Computed values

Within AM05, a zinc-for-gallium substitution in triclinic In2GaAlP4 (P1) (biaxially strained by -2% in the ordered crystal's own (001) plane, 1 out of 4) is found to have a calculated width of the largest electronic gap close to EF of 1.387 eV and a calculated energy gap between occupied and unoccupied states of 0.000 eV. When undoped Al0.25Ga0.25In0.5P (alloy, F-43m) is measured, the band gap is 2.25 eV (disordered alloy, at direct-indirect crossover composition).